Computed values

hexagonal Hf$_{4}$SnC$_{3}$ [P6$_{3}$/mmc, hexagonal]
functional: r2SCAN
reflectivity for light of wavelength 450 nm: 46 %
reflectivity for light of wavelength 550 nm: 49 %
reflectivity for light of wavelength 633 nm: 52 %
reflectivity for light of wavelength 650 nm: 53 %

tetragonal SrMgZnGa$_{2}$ [I-4m2, tetragonal]
functional: r2SCAN
reflectivity for light of wavelength 450 nm: 54 %
reflectivity for light of wavelength 550 nm: 58 %
reflectivity for light of wavelength 633 nm: 51 %
reflectivity for light of wavelength 650 nm: 48 %